First-principles data

| Compound | Symmetry | Theory | Formation energy [eV atom⁻¹] |
|---|---|---|---|
| ZnIr<sub>5</sub>Ta<sub>4</sub> | No. 123 | r²SCAN | -0.58 |
| As<sub>2</sub>Te<sub>2</sub>S | No. 12 | PET-OMat-S+D3(BJ) (machine-learned potential) | -0.04 |